Computed values

crystal & functional & remark & frozen-ion A/C of the interface [m²/F] & interface contribution to EOT (frozen ions) [angstrom] \\
\hline
SiO2(001) [I-42d] (distorted by relaxation)/δ-NbN(100) interface & r2SCAN+rVV10 & carriers leaked into the film; an idealized interface; this method failed its lab check & 2.9 & 1.0 \\
P42/mnm MgF2(100) on P63/mmc Ti(10-10) & r2SCAN+rVV10 & an idealized interface; this method failed its lab check & 0.1 & 0.0 \\
amorphous SiO2 on 3C-SiC(001), slab 1 of 3 & r2SCAN+rVV10 & an idealized interface; not checked against measurements & 8.3 & 2.8 \\
tetragonal MgF2(101)/cubic Fe(110) interface & r2SCAN+rVV10 & an idealized interface; this method failed its lab check & -0.2 & -0.1 \\
monoclinic HfZrO4(001)/bcc Mo(100) interface & r2SCAN+rVV10 & an idealized interface; this method failed its lab check & -1.2 & -0.4 \\
cubic ZnGa2O4(100)/cubic RuAl(100) interface & r2SCAN+rVV10 & an idealized interface; this method failed its lab check & -0.9 & -0.3 \\
monoclinic Ta2O5(100)/ML MoS2 interface & r2SCAN+rVV10 & carriers leaked into the film; an idealized interface; this method failed its lab check & 8.6 & 3.0 \\
P41212 SiO2(001) on Fm-3m Cu(100) & r2SCAN+rVV10 & an idealized interface; this method failed its lab check & -2.5 & -0.9 \\
ferroelectric orthorhombic ZrO2(110)/fcc Au(110) interface & r2SCAN+rVV10 & an idealized interface; this method failed its lab check & 1.7 & 0.6 \\
perovskite LaLuO3(100)/cubic NiAl(110) interface & r2SCAN+rVV10 & an idealized interface; this method failed its lab check & 0.7 & 0.2 \\
I-42d SiO2(001), distorted by relaxation, on Fm-3m ZrN(100) & r2SCAN+rVV10 & an idealized interface; this method failed its lab check & 3.9 & 1.4 \\
orthorhombic LaYO3(100)/fcc Ni(110) interface & r2SCAN+rVV10 & an idealized interface; this method failed its lab check & -1.0 & -0.3 \\
Fm-3m BaF2(111) on Fm-3m NiSi2(111) & r2SCAN+rVV10 & an idealized interface; this method failed its lab check & 1.7 & 0.6 \\
hexagonal AlN(10-10)/cubic Fe(110) interface & r2SCAN+rVV10 & an idealized interface; this method failed its lab check & -1.5 & -0.5 \\
Fm-3m MgO(100) on Fm-3m TiN(100) & r2SCAN+rVV10 & an idealized interface; this method failed its lab check & 1.7 & 0.6 \\
I-42m Zr3GeO8(001) on Im-3m Mo(100) & r2SCAN+rVV10 & an idealized interface; this method failed its lab check & -1.7 & -0.6 \\
ferroelectric orthorhombic ZrO2(100)/tetragonal MoO2(001) interface & r2SCAN+rVV10 & an idealized interface; this method failed its lab check & 3.9 & 1.4 \\
fluorite CaF2(111)/tetragonal TiAl(001) interface & r2SCAN+rVV10 & an idealized interface; this method failed its lab check & -1.5 & -0.5 \\
tetragonal MgF2(100)/β-Mo2N(001) interface & r2SCAN+rVV10 & an idealized interface; this method failed its lab check & 0.5 & 0.2 \\
cubic La2Hf2O7(110)/cubic Ir(110) interface & r2SCAN+rVV10 & an idealized interface; this method failed its lab check & 3.5 & 1.2 \\
tetragonal HfO2(001) (distorted by relaxation)/cubic HfN(100) interface & r2SCAN+rVV10 & an idealized interface; this method failed its lab check & -1.3 & -0.4 \\
tetragonal LaOBr(001)/hexagonal WN(10-10) interface & r2SCAN+rVV10 & an idealized interface; this method failed its lab check & 7.2 & 2.5 \\
tetragonal HfO2(100) (distorted by relaxation)/cubic RuAl(110) interface & r2SCAN+rVV10 & an idealized interface; this method failed its lab check & -0.2 & -0.1 \\
trigonal Mg(OH)2(0001)/cubic FeCo(110) interface & r2SCAN+rVV10 & an idealized interface; this method failed its lab check & 0.2 & 0.1 \\
rhombohedral Al2O3(0001)/cubic Fe(111) interface & r2SCAN+rVV10 & an idealized interface; this method failed its lab check & 0.6 & 0.2 \\
orthorhombic ScAlN2(010)/tetragonal MoO2(001) interface & r2SCAN+rVV10 & an idealized interface; this method failed its lab check & 0.3 & 0.1 \\
orthorhombic SrZrO3(010)/cubic Ir(100) interface & r2SCAN+rVV10 & an idealized interface; this method failed its lab check & -1.7 & -0.6 \\
monoclinic Ta2O5(111)/bcc W(100) interface & r2SCAN+rVV10 & an idealized interface; this method failed its lab check & -2.4 & -0.8 \\
epitaxial BaTiO3/Ge(001) interface, with 0 added O atoms & r2SCAN+rVV10 & carriers leaked into the film; an idealized interface; not checked against measurements & 9.7 & 3.3 \\
ferroelectric orthorhombic HfO2(210)/hexagonal Ti(0001) interface & r2SCAN+rVV10 & an idealized interface; this method failed its lab check & -1.6 & -0.6 \\
epitaxial SrTiO3/Ge(001) interface, with 4 added O atoms & r2SCAN+rVV10 & an idealized interface; not checked against measurements & 9.5 & 3.3 \\
orthorhombic Si2CN4(100)/fcc Cu(110) interface & r2SCAN+rVV10 & an idealized interface; this method failed its lab check & -2.8 & -1.0 \\